DFT results

[a learned potential, harmonic, on a structure that the potential relaxed and DFT didn't] Sr2PbN [R-3m], element: Pb: lowest zone-center optical phonon frequency (MLIP, imaginary shown as negative) = 38 cm-1, highest Γ-point phonon frequency without LO-TO splitting (machine-learning potential) = 409 cm-1, lowest cell-doubling zone-boundary phonon frequency (MLIP, imaginary modes shown as negative) = -43 cm-1, most negative phonon frequency (MLIP, 0 if no imaginary modes) = -43 cm-1, highest phonon wavenumber calculated with a machine-learning force field = 438 cm-1